Computed values

Compound; System; Method; Remark; Result
tetragonal P42/nmc Hf₀.₂₅Zr₀.₇₅O₂; zero pressure, one Zr₂₄Hf₈O₆₄ SQS; r²SCAN+rVV10; this method missed its lab check; "average low-frequency dielectric constant at constant strain 53.5; smallest eigenvalue of the static εr tensor at zero strain change 17.9; intermediate principal static dielectric constant at constant strain 70.6; largest principal static dielectric constant at fixed strain 72.1"
MgO in the rock-salt structure; single-domain I4/mmm film, (001) orientation, biaxial strain of +2%, a ≤ b in pseudocubic notation, fixed cell at 0 K; LDA; "not checked against measurements; r2SCAN+rVV10 misses the rise in permittivity seen in real (Be,Mg)O films"; "mean zero-frequency dielectric permittivity ε(0) 10.7; zero-frequency dielectric constant for E ⊥ film plane 8.04; εa(0) 12.0; static relative permittivity along the b axis 12.0; c-axis static dielectric constant 8.04"